{"compound": "MnCo4Ni4", "system": "slab model of the (100) surface, film thickness ~11 Å, plane indexed on the ordered lattice, Pd replacing the outermost Ni atoms", "method": "r²SCAN", "net moment [μB/atom]": 1.5}
{"compound": "Rh2AgCu3", "space_group": "P4/mmm, tetragonal", "method": "GGA-PBEsol", "net moment [μB/atom]": 0.1}
{"compound": "Co3NiCu3", "space_group": "R3m, rhombohedral", "method": "r²SCAN", "net moment [μB/atom]": 0.9}
{"compound": "Zn2Al3MnS8", "space_group": "R-3m, rhombohedral", "method": "OFR2", "net moment [μB/atom]": 0.3}
{"compound": "TiFeIrGa", "space_group": "F-43m", "system": "(110) surface, 10.5 Å film", "method": "r²SCAN", "remark": "doubtful", "net moment [μB/atom]": 0.2}
{"compound": "Ti2Cu3Al", "space_group": "Cmmm, orthorhombic", "method": "GGA-PBEsol", "net moment [μB/atom]": 0.2}
{"compound": "CoPdSi", "space_group": "P4/nmm, tetragonal", "system": "(100) slab, film 3.5 angstroms in thickness", "method": "BEEF-vdW", "net moment [μB/atom]": 0.4}
{"compound": "Mn3Co4Ga", "space_group": "I4/mmm, tetragonal", "system": "(100) slab, film 9.9 angstroms in thickness", "method": "HSE", "net moment [μB/atom]": 2.2}
{"compound": "Sc2VFeO6", "space_group": "P21/c", "method": "GAM", "net moment [μB/atom]": 0.6}
{"compound": "PtFeO2", "space_group": "R-3m, rhombohedral", "system": "(11-20) slab, film 8.3 angstroms in thickness", "method": "GGA-PBEsol", "net moment [μB/atom]": 0.4}
{"compound": "Ta4Co5IrAl6", "space_group": "Fmm2", "method": "SOGGA", "net moment [μB/atom]": 0.1}
{"compound": "VAlO3", "space_group": "P21/m", "system": "(100) surface, 19.6 Å film", "method": "PBEsol+U", "remark": "not the ground state", "net moment [μB/atom]": 0.4}